{"formula": "Bi4As4Se8Te3S", "sg": "Pm", "xc": "rev-vdW-DF2", "ρ [g/cm^3]": 6.676, "average nearest-neighbor distance [Å]": 2.738, "a-axis length [Å]": 7.060, "b [Å]": 4.040, "lattice parameter c [Å]": 19.19, "β (conventional cell) [degrees]": 97.48}